crystal; system; functional; remark; result
amorphous Ga-Zn oxide (Ga:Zn = 2:1); O atom (neighbours Ga at 1.81 Å (which has 4 O), Ga at 1.87 Å (4 O), Ga at 1.92 Å (5 O)), defect-free, quenched sample 7, 1 eV broadening, energy scale calibrated to ZnO's measured peak; r²SCAN with a full core hole; "not checked against measurements; a learned potential made the glass"; "O K-edge absorption intensity at the top of peak 1 of 4 (as a cross section) 1.03 Mb; O K-edge absorption cross section at the 2nd of 4 peaks 0.87 Mb; absolute height of the 3rd of 4 oxygen K-edge absorption peaks 0.62 Mb; cross section at the 4th of 4 maxima in the O K-edge XANES 0.61 Mb"
amorphous In-Ga oxide (In:Ga = 1:2); O atom (neighbours Ga at 1.84 Å (which has 5 O), In at 2.16 Å (6 O), In at 2.30 Å (6 O)), defect-free, quenched sample 4, 1 eV broadening, energy scale calibrated to ZnO's measured peak; r²SCAN with a full core hole; "not checked against measurements; a learned potential made the glass"; "O K-edge absorption intensity at the top of peak 1 of 2 (as a cross section) 1.03 Mb; O K-edge absorption cross section at the 2nd of 2 peaks 0.92 Mb"
amorphous In-Ga-O with In:Ga = 1:5; O atom (neighbours Ga at 1.83 Å (which has 5 O), Ga at 1.89 Å (4 O), Ga at 1.99 Å (6 O)), sample 2, generated by quenching, no defect introduced, smeared by 1 eV, energy axis anchored to the peak position measured for ZnO; r²SCAN with a full core hole; "not checked against measurements; a learned potential made the glass"; "O K-edge absorption intensity at the top of peak 1 of 3 (as a cross section) 1.32 Mb; O K-edge absorption cross section at the 2nd of 3 peaks 0.78 Mb; absolute height of the 3rd of 3 oxygen K-edge absorption peaks 0.45 Mb"
amorphous InGaZnO4 generated with a cooling rate of 3 K/ps; O atom (neighbours Zn at 1.96 Å (which has 5 O), Zn at 1.99 Å (4 O), Zn at 2.00 Å (4 O), In at 2.21 Å (6 O)), sample 6, generated by quenching, no defect introduced, smeared by 1 eV, energy axis anchored to the peak position measured for ZnO; r²SCAN with half a core hole; "not checked against measurements; a learned potential made the glass"; "O K-edge absorption intensity at the top of peak 1 of 3 (as a cross section) 1.01 Mb; O K-edge absorption cross section at the 2nd of 3 peaks 0.90 Mb; absolute height of the 3rd of 3 oxygen K-edge absorption peaks 0.93 Mb"
amorphous Ga-Zn-O with Ga:Zn = 1:2; O atom (neighbours Zn at 1.89 Å (which has 3 O), Zn at 1.98 Å (4 O), Zn at 2.08 Å (4 O), Zn at 2.12 Å (4 O)), sample 4, generated by quenching, no defect introduced, smeared by 1 eV, energy axis anchored to the peak position measured for ZnO; r²SCAN with a full core hole; "not checked against measurements; a learned potential made the glass"; "O K-edge absorption intensity at the top of peak 1 of 4 (as a cross section) 1.01 Mb; O K-edge absorption cross section at the 2nd of 4 peaks 0.77 Mb; absolute height of the 3rd of 4 oxygen K-edge absorption peaks 0.55 Mb; cross section at the 4th of 4 maxima in the O K-edge XANES 0.48 Mb"
amorphous Ga-Zn oxide (Ga:Zn = 5:1); O atom (neighbours Ga at 1.83 Å (which has 4 O), Ga at 1.95 Å (5 O), Zn at 2.07 Å (4 O)), defect-free, quenched sample 3, 1 eV broadening, energy scale calibrated to ZnO's measured peak; r²SCAN with half a core hole; "not checked against measurements; a learned potential made the glass"; "O K-edge absorption intensity at the top of peak 1 of 3 (as a cross section) 1.12 Mb; O K-edge absorption cross section at the 2nd of 3 peaks 1.07 Mb; absolute height of the 3rd of 3 oxygen K-edge absorption peaks 0.86 Mb"
a-In–Ga–Zn–O with cation ratio In:Ga:Zn = 3:1:1; O atom (neighbours In at 2.13 Å (which has 5 O), In at 2.13 Å (6 O), In at 2.14 Å (6 O), In at 2.35 Å (5 O)), sample 8, generated by quenching, no defect introduced, smeared by 1 eV, energy axis anchored to the peak position measured for ZnO; r²SCAN with half a core hole; "not checked against measurements; a learned potential made the glass"; "O K-edge absorption intensity at the top of peak 1 of 3 (as a cross section) 1.07 Mb; O K-edge absorption cross section at the 2nd of 3 peaks 1.00 Mb; absolute height of the 3rd of 3 oxygen K-edge absorption peaks 0.96 Mb"
a-In–Ga–Zn–O with cation ratio In:Ga:Zn = 3:2:1; mean spectrum of 8 random O atoms, sample 5, generated by quenching, no defect introduced, smeared by 1 eV, energy axis anchored to the peak position measured for ZnO; r²SCAN with a full core hole; "not checked against measurements; a learned potential made the glass"; O K-edge peak absorption cross section (single peak) 0.95 Mb
amorphous In-Ga-Zn oxide (In:Ga:Zn = 10:1:1); "O atom (neighbours Ga at 1.89 Å (which has 3 O), In at 2.14 Å (5 O), In at 2.29 Å (5 O), In at 2.29 Å (6 O); 2.27 Å from the defect) at an O vacancy (charge 0; the missing O was bonded to 2 In and 1 Ga; nearest metals Ga at 1.5 Å, In at 1.6 Å, In at 2.3 Å, In at 3.2 Å and In at 3.5 Å), 1 eV broadening, energy scale calibrated to ZnO's measured peak"; r²SCAN with a full core hole; "not checked against measurements; a learned potential made the glass"; "O K-edge absorption intensity at the top of peak 1 of 4 (as a cross section) 1.01 Mb; O K-edge absorption cross section at the 2nd of 4 peaks 0.63 Mb; absolute height of the 3rd of 4 oxygen K-edge absorption peaks 0.54 Mb; cross section at the 4th of 4 maxima in the O K-edge XANES 0.40 Mb"
a-In–Ga–Zn–O with cation ratio In:Ga:Zn = 4:1:1; "O atom (of a hydroxyl; neighbours In at 2.11 Å (which has 6 O), In at 2.29 Å (6 O), In at 2.38 Å (6 O); H at 0.980 Å; 0.98 Å from the defect) at interstitial H (charge +1; as a hydroxyl; nearest metals In at 2.4 Å, In at 2.6 Å, In at 2.7 Å, Ga at 2.8 Å and Ga at 2.8 Å), broadening of 1 eV, energy axis shifted so the ZnO peak matches experiment"; LAK with a full core hole on r²SCAN geometries; "not checked against measurements; a learned potential made the glass; includes a lasting rearrangement of the glass"; "O K-edge absorption intensity at the top of peak 1 of 2 (as a cross section) 0.89 Mb; O K-edge absorption cross section at the 2nd of 2 peaks 1.25 Mb"
amorphous In-Zn-O with In:Zn = 1:3; O atom (neighbours Zn at 1.85 Å (which has 4 O), Zn at 1.87 Å (4 O), Zn at 1.89 Å (4 O)), sample 6, generated by quenching, no defect introduced, smeared by 1 eV, energy axis anchored to the peak position measured for ZnO; r²SCAN with a full core hole; "not checked against measurements; a learned potential made the glass"; "O K-edge absorption intensity at the top of peak 1 of 3 (as a cross section) 0.97 Mb; O K-edge absorption cross section at the 2nd of 3 peaks 0.70 Mb; absolute height of the 3rd of 3 oxygen K-edge absorption peaks 0.57 Mb"
amorphous In-Ga-Zn oxide (In:Ga:Zn = 4:2:3); O atom (neighbours Zn at 2.03 Å (which has 4 O), Zn at 2.09 Å (4 O), In at 2.10 Å (6 O), In at 2.20 Å (6 O)), defect-free, quenched sample 5, 1 eV broadening, energy scale calibrated to ZnO's measured peak; r²SCAN with half a core hole; "not checked against measurements; a learned potential made the glass"; "O K-edge absorption intensity at the top of peak 1 of 2 (as a cross section) 0.98 Mb; O K-edge absorption cross section at the 2nd of 2 peaks 1.24 Mb"
amorphous In-Zn oxide (In:Zn = 5:1); "O atom (neighbours Zn at 1.86 Å (which has 4 O), In at 2.03 Å (5 O), In at 2.12 Å (5 O); 2.11 Å from the defect) at an O vacancy (charge +2; the missing O was bonded to 3 In; nearest metals In at 2.1 Å, In at 2.1 Å, In at 2.7 Å, Zn at 3.0 Å and In at 3.8 Å), 1 eV broadening, energy scale calibrated to ZnO's measured peak"; r²SCAN with a full core hole; "not checked against measurements; a learned potential made the glass"; "O K-edge absorption intensity at the top of peak 1 of 2 (as a cross section) 1.09 Mb; O K-edge absorption cross section at the 2nd of 2 peaks 0.72 Mb"
a-In–Ga–Zn–O with cation ratio In:Ga:Zn = 1:4:1; "O atom (neighbours Ga at 1.81 Å (which has 4 O), Zn at 1.92 Å (4 O), Zn at 1.97 Å (4 O); 2.63 Å from the defect) at an O vacancy (charge +2; the missing O was bonded to 2 Ga and 2 Zn; nearest metals Ga at 2.0 Å, Zn at 2.4 Å, Ga at 2.8 Å, Zn at 2.9 Å and Zn at 3.3 Å), broadening of 1 eV, energy axis shifted so the ZnO peak matches experiment"; r²SCAN with half a core hole; "not checked against measurements; a learned potential made the glass"; "O K-edge absorption intensity at the top of peak 1 of 6 (as a cross section) 0.94 Mb; O K-edge absorption cross section at the 2nd of 6 peaks 0.91 Mb; absolute height of the 3rd of 6 oxygen K-edge absorption peaks 0.96 Mb; cross section at the 4th of 6 maxima in the O K-edge XANES 0.98 Mb; cross section at the 5th of 6 maxima in the O K-edge XANES 0.56 Mb; cross section at the 6th of 6 maxima in the O K-edge XANES 0.59 Mb"
a-In–Ga–Zn–O with cation ratio In:Ga:Zn = 2:3:1; "O atom (neighbours Ga at 1.88 Å (which has 4 O), Zn at 1.94 Å (4 O), In at 2.33 Å (5 O); 1.53 Å from the defect) at an O vacancy (charge +2; the missing O was bonded to 2 In, 1 Ga and 1 Zn; nearest metals Ga at 1.7 Å, Zn at 2.1 Å, In at 2.4 Å, In at 2.5 Å and In at 3.5 Å), broadening of 1 eV, energy axis shifted so the ZnO peak matches experiment"; r²SCAN with a full core hole; "not checked against measurements; a learned potential made the glass; includes a lasting rearrangement of the glass"; O K-edge peak absorption cross section (single peak) 1.26 Mb
amorphous In-Zn-O with In:Zn = 1:5; O atom (neighbours Zn at 1.96 Å (which has 4 O), Zn at 1.98 Å (5 O), In at 2.13 Å (5 O), Zn at 2.23 Å (4 O)), sample 2, generated by quenching, no defect introduced, smeared by 1 eV, energy axis anchored to the peak position measured for ZnO; r²SCAN with a full core hole; "not checked against measurements; a learned potential made the glass"; "O K-edge absorption intensity at the top of peak 1 of 3 (as a cross section) 0.94 Mb; O K-edge absorption cross section at the 2nd of 3 peaks 0.89 Mb; absolute height of the 3rd of 3 oxygen K-edge absorption peaks 0.52 Mb"
amorphous In-Ga-O with In:Ga = 2:1; O atom (neighbours Ga at 1.86 Å (which has 4 O), In at 2.11 Å (5 O), In at 2.29 Å (6 O), In at 2.39 Å (7 O)), sample 8, generated by quenching, no defect introduced, smeared by 1 eV, energy axis anchored to the peak position measured for ZnO; r²SCAN with a full core hole; "not checked against measurements; a learned potential made the glass"; "O K-edge absorption intensity at the top of peak 1 of 4 (as a cross section) 1.11 Mb; O K-edge absorption cross section at the 2nd of 4 peaks 0.61 Mb; absolute height of the 3rd of 4 oxygen K-edge absorption peaks 0.75 Mb; cross section at the 4th of 4 maxima in the O K-edge XANES 0.48 Mb"
amorphous Ga-Zn oxide (Ga:Zn = 1:5); "O atom (of a hydroxyl; neighbours Zn at 1.98 Å (which has 4 O), Zn at 2.07 Å (5 O), Zn at 2.40 Å (5 O); H at 0.977 Å; 0.98 Å from the defect) at interstitial H (charge +1; as a hydroxyl; nearest metals Zn at 2.4 Å, Zn at 2.5 Å, Zn at 2.6 Å, Zn at 2.8 Å and Zn at 2.8 Å), 1 eV broadening, energy scale calibrated to ZnO's measured peak"; r²SCAN with a full core hole; "not checked against measurements; a learned potential made the glass"; "O K-edge absorption intensity at the top of peak 1 of 3 (as a cross section) 1.27 Mb; O K-edge absorption cross section at the 2nd of 3 peaks 0.57 Mb; absolute height of the 3rd of 3 oxygen K-edge absorption peaks 0.49 Mb"
amorphous In-Zn-O with In:Zn = 2:1; "O atom (neighbours Zn at 2.03 Å (which has 4 O), In at 2.14 Å (5 O), In at 2.25 Å (6 O), In at 2.29 Å (6 O); 2.67 Å from the defect) at an O vacancy (charge 0; the missing O was bonded to 3 In and 1 Zn; nearest metals In at 1.7 Å, In at 2.2 Å, Zn at 2.3 Å, In at 2.7 Å and Zn at 3.4 Å), broadening of 1 eV, energy axis shifted so the ZnO peak matches experiment"; LAK with a full core hole on r²SCAN geometries; "not checked against measurements; a learned potential made the glass; it may ionize in a larger cell"; "O K-edge absorption intensity at the top of peak 1 of 2 (as a cross section) 0.97 Mb; O K-edge absorption cross section at the 2nd of 2 peaks 0.69 Mb"
amorphous Ga-Zn oxide (Ga:Zn = 1:1); O atom (neighbours Ga at 1.85 Å (which has 4 O), Zn at 1.95 Å (4 O), Zn at 1.98 Å (4 O)), defect-free, quenched sample 2, rearranged to a lower form, 1 eV broadening, energy scale calibrated to ZnO's measured peak; r²SCAN with half a core hole; "not checked against measurements; a learned potential made the glass"; "O K-edge absorption intensity at the top of peak 1 of 3 (as a cross section) 1.03 Mb; O K-edge absorption cross section at the 2nd of 3 peaks 1.02 Mb; absolute height of the 3rd of 3 oxygen K-edge absorption peaks 0.66 Mb"
Ga2O3 in the amorphous state; "O atom (of a hydroxyl; neighbours Ga at 1.86 Å (which has 4 O), Ga at 1.95 Å (5 O); H at 1.009 Å; 1.01 Å from the defect) at interstitial H (charge +1; as a hydroxyl; nearest metals Ga at 2.4 Å, Ga at 2.4 Å, Ga at 2.6 Å, Ga at 2.7 Å and Ga at 3.4 Å), broadening of 1 eV, energy axis shifted so the ZnO peak matches experiment"; r²SCAN with a full core hole; "not checked against measurements; a learned potential made the glass"; "O K-edge absorption intensity at the top of peak 1 of 2 (as a cross section) 1.41 Mb; O K-edge absorption cross section at the 2nd of 2 peaks 0.72 Mb"
amorphous In-Zn-O with In:Zn = 1:2; "O atom (of a hydroxyl; neighbours Zn at 2.11 Å (which has 5 O), Zn at 2.13 Å (4 O), In at 2.32 Å (5 O); H at 0.989 Å; 0.99 Å from the defect) at interstitial H (charge +1; as a hydroxyl; nearest metals Zn at 2.4 Å, Zn at 2.5 Å, Zn at 2.6 Å, In at 2.7 Å and Zn at 3.0 Å), broadening of 1 eV, energy axis shifted so the ZnO peak matches experiment"; r²SCAN with half a core hole; "not checked against measurements; a learned potential made the glass"; O K-edge peak absorption cross section (single peak) 1.93 Mb
a-In–Ga–Zn–O with cation ratio In:Ga:Zn = 1:1:2; "O atom (of a hydroxyl; neighbours Zn at 1.96 Å (which has 4 O), Zn at 2.00 Å (5 O), In at 2.29 Å (6 O); H at 1.020 Å; 1.02 Å from the defect) at interstitial H (charge +1; as a hydroxyl; nearest metals Zn at 2.4 Å, Zn at 2.4 Å, Zn at 2.5 Å, In at 2.7 Å and Zn at 2.8 Å), broadening of 1 eV, energy axis shifted so the ZnO peak matches experiment"; LAK with a full core hole on r²SCAN geometries; "not checked against measurements; a learned potential made the glass; includes a lasting rearrangement of the glass"; "O K-edge absorption intensity at the top of peak 1 of 2 (as a cross section) 0.66 Mb; O K-edge absorption cross section at the 2nd of 2 peaks 1.46 Mb"
a-In–Ga–Zn–O with cation ratio In:Ga:Zn = 2:1:3; "O atom (neighbours Zn at 1.91 Å (which has 4 O), In at 2.06 Å (5 O), In at 2.14 Å (4 O); 3.15 Å from the defect) at an O vacancy (charge 0; the missing O was bonded to 1 In and 3 Zn; nearest metals In at 1.4 Å, Zn at 1.9 Å, Zn at 2.0 Å, Zn at 2.2 Å and Zn at 3.2 Å), broadening of 1 eV, energy axis shifted so the ZnO peak matches experiment"; r²SCAN with half a core hole; "not checked against measurements; a learned potential made the glass"; "O K-edge absorption intensity at the top of peak 1 of 5 (as a cross section) 0.88 Mb; O K-edge absorption cross section at the 2nd of 5 peaks 0.90 Mb; absolute height of the 3rd of 5 oxygen K-edge absorption peaks 0.91 Mb; cross section at the 4th of 5 maxima in the O K-edge XANES 0.61 Mb; cross section at the 5th of 5 maxima in the O K-edge XANES 0.56 Mb"
amorphous In-Ga-Zn oxide (In:Ga:Zn = 2:1:2); O atom (neighbours Ga at 1.86 Å (which has 4 O), In at 2.09 Å (4 O), In at 2.10 Å (6 O)), defect-free, quenched sample 7, 1 eV broadening, energy scale calibrated to ZnO's measured peak; r²SCAN with a full core hole; "not checked against measurements; a learned potential made the glass"; "O K-edge absorption intensity at the top of peak 1 of 4 (as a cross section) 1.10 Mb; O K-edge absorption cross section at the 2nd of 4 peaks 0.86 Mb; absolute height of the 3rd of 4 oxygen K-edge absorption peaks 0.71 Mb; cross section at the 4th of 4 maxima in the O K-edge XANES 0.57 Mb"
amorphous In-Zn oxide (In:Zn = 1:1); "O atom (neighbours In at 2.02 Å (which has 5 O), In at 2.05 Å (5 O), Zn at 2.09 Å (5 O), Zn at 2.33 Å (5 O); 2.54 Å from the defect) at an O vacancy (charge +2; the missing O was bonded to 3 In and 1 Zn; nearest metals Zn at 1.8 Å, In at 2.5 Å, In at 2.7 Å, In at 2.7 Å and Zn at 3.0 Å), 1 eV broadening, energy scale calibrated to ZnO's measured peak"; r²SCAN with a full core hole; "not checked against measurements; a learned potential made the glass; includes a lasting rearrangement of the glass"; "O K-edge absorption intensity at the top of peak 1 of 4 (as a cross section) 0.77 Mb; O K-edge absorption cross section at the 2nd of 4 peaks 0.87 Mb; absolute height of the 3rd of 4 oxygen K-edge absorption peaks 0.69 Mb; cross section at the 4th of 4 maxima in the O K-edge XANES 0.41 Mb"
a-In–Ga–Zn–O with cation ratio In:Ga:Zn = 1:3:6; O atom (neighbours Ga at 1.79 Å (which has 4 O), Zn at 1.91 Å (4 O), Zn at 1.94 Å (4 O)), sample 6, generated by quenching, no defect introduced, smeared by 1 eV, energy axis anchored to the peak position measured for ZnO; LAK with a full core hole on r²SCAN geometries; "not checked against measurements; a learned potential made the glass"; O K-edge peak absorption cross section (single peak) 1.18 Mb
a-In–Ga–Zn–O with cation ratio In:Ga:Zn = 1:3:2; "O atom (of a hydroxyl; neighbours Ga at 1.87 Å (which has 4 O), In at 2.20 Å (5 O); H at 0.975 Å; 0.97 Å from the defect) at interstitial H (charge +1; as a hydroxyl; nearest metals Ga at 2.4 Å, In at 2.6 Å, Ga at 2.7 Å, Zn at 2.9 Å and Ga at 3.2 Å), broadening of 1 eV, energy axis shifted so the ZnO peak matches experiment"; r²SCAN with a full core hole; "not checked against measurements; a learned potential made the glass"; "O K-edge absorption intensity at the top of peak 1 of 3 (as a cross section) 1.56 Mb; O K-edge absorption cross section at the 2nd of 3 peaks 0.72 Mb; absolute height of the 3rd of 3 oxygen K-edge absorption peaks 0.46 Mb"
a-In–Ga–Zn–O with cation ratio In:Ga:Zn = 2:2:1; O atom (neighbours Ga at 1.79 Å (which has 4 O), In at 2.16 Å (5 O), In at 2.21 Å (5 O)), sample 5, generated by quenching, no defect introduced, smeared by 1 eV, energy axis anchored to the peak position measured for ZnO; r²SCAN with half a core hole; "not checked against measurements; a learned potential made the glass"; "O K-edge absorption intensity at the top of peak 1 of 2 (as a cross section) 1.25 Mb; O K-edge absorption cross section at the 2nd of 2 peaks 0.92 Mb"